According to r²SCAN, tetragonal GaBiO2S (No. 99) has a mh* (harmonic average over directions) of 0.733 m₀.

According to r²SCAN+rVV10, monoclinic GeSeSO8 (No. 8) (remark: doubtful) has a mh* (harmonic average over directions) of 3.754 m₀.

At the PBEsol level, MgPtO3 (Cmcm) (remark: doubtful) shows a mh* (harmonic average over directions) of 1.778 m₀.

At the AK13 level, monoclinic HgZnSSe (No. 9) shows a mh* (harmonic average over directions) of 0.353 m₀.

At the BEEF-vdW level, tetragonal Mg2SrAs2 (No. 139) shows a mh* (harmonic average over directions) of 0.449 m₀, an elastic stiffness coefficient c11 of 100.6 GPa, an elastic stiffness coefficient c12 of 9.74 GPa, an elastic stiffness coefficient c13 of 17.37 GPa and an elastic stiffness coefficient c33 of 75.84 GPa.

At the r²SCAN level, cubic Na2CsAs (No. 225) shows a mh* (harmonic average over directions) of 0.307 m₀.

At the r²SCAN level, triclinic HgAsAlSeTe3 (No. 1) (remark: doubtful) shows a mh* (harmonic average over directions) of 0.806 m₀.

According to PBEsol+D3(BJ), monoclinic Cs2TeBr3Cl3 (No. 8) has a mh* (harmonic average over directions) of 1.227 m₀.